At the harmonic transition-state theory on rev-vdW-DF2 level, CH3_ads → CH2_ads + H_ads on aluminum-terminated RuAl(100) (remark: this method missed its lab check on barriers) shows a log10(kf/s⁻¹) at 200 °C of -7.1, a log10(kf/s⁻¹) at 300 °C of -3.8, a log10(kf/s⁻¹) at 400 °C of -1.4 and a log10(k_rev/s⁻¹) at 300 °C, per site at unit coverages of 3.2. According to harmonic transition-state theory on RPBE//rev-vdW-DF2, the reaction Mo(CH2CHCH2)Cp(CO)2* → Mo(CH2CHCH)Cp(CO)2* + H* on Mo(110) (remark: it probably has a faster way to split) has a log10(kf/s⁻¹) at 200 °C of 5.7, a log10(kf/s⁻¹) at 300 °C of 7.2, a log10(kf/s⁻¹) at 400 °C of 8.2, a log10(k_rev/s⁻¹) at 300 °C, per site at unit coverages of -4.0 and a reactive sticking coefficient at 300 °C (log10) of 0.0. According to harmonic transition-state theory on rev-vdW-DF2, the reaction Ir(C2H4)2(acac)* → Ir(CH3C(O)CC(CH3)O)(C2H4)2* + H* on Ir(111) (acac: acetylacetonate) (remark: this method missed its lab check on barriers; it probably has a faster way to split) has a log10(kf/s⁻¹) at 200 °C of 8.8, a log10(kf/s⁻¹) at 300 °C of 9.7, a log10(kf/s⁻¹) at 400 °C of 10.4, a log10(k_rev/s⁻¹) at 300 °C, per site at unit coverages of 4.0 and a reactive sticking coefficient at 300 °C (log10) of 0.0. According to harmonic transition-state theory on RPBE//rev-vdW-DF2, the reaction Ru(PhEt)(chd)* → Ru(cyclo[C(CHCH3)CHCHCHCHCH])(chd)* + H* on Ru(0001) precovered with 5.0 H per nm² (1.59 nm² cell, PhEt: ethylbenzene, chd: 1,3-cyclohexadiene) (remark: the search may have missed a lower arrangement of the layer; may be too fast, as any rise to the separated fragments isn't counted; the reactant is unbound in this method, so this means little) has a log10(kf/s⁻¹) at 200 °C of 9.0, a log10(kf/s⁻¹) at 300 °C of 9.8 and a log10(kf/s⁻¹) at 400 °C of 10.3. According to harmonic transition-state theory on RPBE//rev-vdW-DF2, the reaction Ti(CH3)* + H* → Ti* + CH4* on Si-terminated C49-TiSi2(021) (axes a < c < b) (remark: the saddle is only one stage's, and another may be higher; DFT didn't follow the whole path) has a log10 of the forward rate constant in s⁻¹ at 200 °C, per site at unit coverages of 6.1, a log10 of the forward rate constant in s⁻¹ at 300 °C, per site at unit coverages of 7.5, a log10 of the forward rate constant in s⁻¹ at 400 °C, per site at unit coverages of 8.5 and a log10(k_rev/s⁻¹) at 300 °C, per site at unit coverages of 4.6. At the harmonic transition-state theory on optB88-vdW//rev-vdW-DF2 level, *WOI4 → *WI4 + *O on t-WSi2(112) (tetragonal phase, Si-terminated) (remark: the same calculation in rev-vdW-DF2 missed its lab check on barriers; the surface itself rearranges; only an estimate, as no saddle converged) shows a log10(kf/s⁻¹) at 200 °C of 4.5, a log10(kf/s⁻¹) at 300 °C of 5.9, a log10(kf/s⁻¹) at 400 °C of 6.9, a log10(k_rev/s⁻¹) at 300 °C, per site at unit coverages of 4.1 and a reactive sticking coefficient at 300 °C (log10) of 0.0. At the harmonic transition-state theory on rev-vdW-DF2 level, the reaction CHCHCHCHCH* → CHCHCH* + C2H2* on Si-terminated MnP-type RhSi(011) (axes b < a < c) (remark: this method missed its lab check on barriers) shows a log10(kf/s⁻¹) at 200 °C of 0.7, a log10(kf/s⁻¹) at 300 °C of 3.0, a log10(kf/s⁻¹) at 400 °C of 4.5 and a log10(k_rev/s⁻¹) at 300 °C, per site at unit coverages of 1.5. According to harmonic transition-state theory on r2SCAN+rVV10//rev-vdW-DF2, the reaction BHF* → BF* + H* on Rh(211) (remark: the same calculation in rev-vdW-DF2 missed its lab check on barriers; the saddle is mainly another motion than the bond's breaking; the slab's lower magnetic state isn't used) has a log10(kf/s⁻¹) at 200 °C of 12.4, a log10(kf/s⁻¹) at 300 °C of 12.5, a log10(kf/s⁻¹) at 400 °C of 12.5 and a log10(k_rev/s⁻¹) at 300 °C, per site at unit coverages of -2.3. At the harmonic transition-state theory on rev-vdW-DF2 level, Al(N(CH3)2)2* + ScCl3* → Al(N(CH3)2)2Cl* + ScCl2* on the Al/Sc-terminated Al3Sc(111) surface (remark: this method missed its lab check on barriers) shows a log10 of the forward rate constant in s⁻¹ at 200 °C, per site at unit coverages of 1.9, a log10 of the forward rate constant in s⁻¹ at 300 °C, per site at unit coverages of 3.7, a log10 of the forward rate constant in s⁻¹ at 400 °C, per site at unit coverages of 4.9 and a log10(k_rev/s⁻¹) at 300 °C, per site at unit coverages of 10.6. At the harmonic transition-state theory on optB88-vdW//rev-vdW-DF2 level, the reaction Ir(acac)3* → Ir(acac)2* + acac* on Al/Ir-terminated IrAl(110) (acac: acetylacetonate) (remark: the same calculation in rev-vdW-DF2 missed its lab check on barriers; DFT didn't follow the whole path) shows a log10(kf/s⁻¹) at 200 °C of 5.0, a log10(kf/s⁻¹) at 300 °C of 6.5, a log10(kf/s⁻¹) at 400 °C of 7.6, a log10(k_rev/s⁻¹) at 300 °C, per site at unit coverages of -10.9 and a reactive sticking coefficient at 300 °C (log10) of -2.5. According to harmonic transition-state theory on r2SCAN+rVV10//rev-vdW-DF2, CHNH_ads → CNH_ads + H_ads on aluminum-terminated Al3Ti(110) (remark: the same calculation in rev-vdW-DF2 missed its lab check on barriers) has a log10(kf/s⁻¹) at 200 °C of 4.0, a log10(kf/s⁻¹) at 300 °C of 5.7, a log10(kf/s⁻¹) at 400 °C of 6.9 and a log10(k_rev/s⁻¹) at 300 °C, per site at unit coverages of 9.1. According to harmonic transition-state theory on rev-vdW-DF2, the decomposition of adsorbed CuO(Me-amd) to adsorbed Cu(Me-amd) and adsorbed O on copper (111) (Me-amd: N,N'-dimethylacetamidinate) (remark: this method missed its lab check on barriers) has a log10(kf/s⁻¹) at 200 °C of 4.6, a log10(kf/s⁻¹) at 300 °C of 6.0, a log10(kf/s⁻¹) at 400 °C of 7.0 and a log10(k_rev/s⁻¹) at 300 °C, per site at unit coverages of 11.1. At the harmonic transition-state theory on rev-vdW-DF2 level, the reaction Mo(CH3C(CH2)(CH3)N)* → Mo* + CH3C(CH2)(CH3)N* on Mo/Si-terminated tetragonal MoSi2(110) (remark: this method missed its lab check on barriers; the saddle has no imaginary mode on a rigid slab) shows a log10(kf/s⁻¹) at 200 °C of 1.8, a log10(kf/s⁻¹) at 300 °C of 3.8, a log10(kf/s⁻¹) at 400 °C of 5.1 and a log10(k_rev/s⁻¹) at 300 °C, per site at unit coverages of 4.5. At the harmonic transition-state theory on optB88-vdW//rev-vdW-DF2 level, SiH3Cl_ads → SiH3_ads + Cl_ads on silicon-terminated Mo3Si(110) (remark: the same calculation in rev-vdW-DF2 missed its lab check on barriers) shows a log10(kf/s⁻¹) at 200 °C of 10.1, a log10(kf/s⁻¹) at 300 °C of 10.6, a log10(kf/s⁻¹) at 400 °C of 10.9, a log10(k_rev/s⁻¹) at 300 °C, per site at unit coverages of 11.1 and a reactive sticking coefficient at 300 °C (log10) of 0.0. According to harmonic transition-state theory on optB88-vdW//rev-vdW-DF2, the reaction Si3H8* → SiH3SiH2* + SiH3* on Si-terminated NbSi2(10-12) (remark: the same calculation in rev-vdW-DF2 missed its lab check on barriers; it probably has a faster way to split; no saddle was found on the path) has a log10(kf/s⁻¹) at 200 °C of 13.0, a log10(kf/s⁻¹) at 300 °C of 13.1, a log10(kf/s⁻¹) at 400 °C of 13.1, a log10(k_rev/s⁻¹) at 300 °C, per site at unit coverages of 5.2 and a reactive sticking coefficient at 300 °C (log10) of 0.0. According to harmonic transition-state theory on RPBE//rev-vdW-DF2, surface decomposition of Hf(NH3)* to Hf* + NH3* on the mixed Hf/N termination of HfN(100) (remark: the program warned about an electronic state) has a log10(kf/s⁻¹) at 200 °C of 3.6, a log10(kf/s⁻¹) at 300 °C of 5.1, a log10(kf/s⁻¹) at 400 °C of 6.1 and a log10(k_rev/s⁻¹) at 300 °C, per site at unit coverages of 7.7.